{"formula": "HInSe2", "sg": "R3m", "xc": "HSE06 hybrid DFT", "calculated minimum direct energy gap [eV]": 2.138}
{"formula": "Cr2FePd2", "sg": "Cmcm", "xc": "PBEsol+SOC", "density of states within about 0.4 eV of the Fermi energy [states/eV per atom]": 1.005, "largest local magnetic moment (spin contribution) [μ_B]": 2.443, "maximum absolute m_orb over all atomic sites [μ_B]": 0.054}
{"formula": "MgPbSn4Se6", "sg": "P2/m", "case": "under +3.6% shear between [001] and [010]", "xc": "r2SCAN meta-GGA", "lowest optical phonon frequency at Γ (imaginary shown as negative) [cm-1]": -68.11}
{"formula": "TaRu5", "sg": "P4/mmm", "xc": "HSEsol+SOC", "density of states within about 0.2 eV of the Fermi energy [states/eV per atom]": 0.747}